Calculations on an O atom (neighbours Ga at 1.90 Å (which has 4 O), Zn at 1.99 Å (4 O), In at 2.13 Å (6 O), In at 2.20 Å (6 O)) in non-crystalline In–Ga–Zn oxide with [In]:[Ga]:[Zn] = 1:2:1 (defect-free quenched configuration #4, spectral broadening 1 eV, measured ZnO peak used as the energy calibration standard) with r2SCAN with half a core hole (remark: such values missed their lab check; a learned potential made the glass) yield a leading-edge position of the O K-edge XAS at σ_abs = 0.25 Mb of 532.79 eV, a centroid energy of the O K-edge absorption spectrum between 528 and 548 eV of 538.94 eV, an energy of the 1st of 2 peaks in the oxygen K-edge X-ray absorption spectrum of 534.7 eV and an O K-edge absorption peak energy (2nd of 2 peaks) of 537.9 eV.
With LAK on r2SCAN geometries, we obtain for an O atom (bonded to 1 In, 1 Ga and 1 Zn at 1.84 to 2.25 Å) in amorphous In-Ga-Zn oxide (In:Ga:Zn = 1:1:2) (defect-free, quenched sample 4) (remark: such values missed their lab check; a learned potential made the glass) a C_Q(¹⁷O) of 3.38 MHz.
Calculations on H at an interstitial site in sinoite (disilicon dinitride oxide) (spin state with total moment 0 μB for defect charge +1 and 1 μB for defect charge 0) with HSE06 (remark: a lower electronic state was found; one charge is never the lowest (negative U); such values missed their lab check) yield a relaxation energy in charge state +1, from the equilibrium geometry of charge state 0 of 4.89 eV.
Calculations on Cd replacing W in 2H-tungsten(IV) selenide (each chemical potential set to the energy per atom of the pure element) with rev-vdW-DF2 with HSE06 band edges (remark: not checked against measurements) yield a midgap formation energy of 4.21 eV and a preferred defect charge q with the electron chemical potential at mid-gap of -1 e.